| Formula | Case | Functional | Remark | Largest F-W-F angle [degrees] |
|---|---|---|---|---|
| gaseous W(iPr)F5⁻ | doublet, anion of: pentafluoro(isopropyl)tungsten | ωB97X-D3(BJ) | - | 176 |
| gaseous WF3Cl | name: chlorotrifluorotungsten | ωB97X-D3(BJ) | a ground state's spin is unsure | 158 |